formula; method; remark; log10(k_1/s⁻¹), forward step, T = 200 °C; log10(k_1/s⁻¹), forward step, T = 300 °C; log10(k_1/s⁻¹), forward step, T = 400 °C; log10 of the backward rate constant in site⁻¹ s⁻¹ at 300 °C and unit coverages; base-10 logarithm of the reactive sticking coefficient at 300 °C
elementary step CH3CHCH2* + * → CH3CHCH* + H* on Ru(0001); harmonic transition-state theory on rev-vdW-DF2; this method missed its lab check on barriers; 11.6; 11.9; 12.1; 7.7; 0.0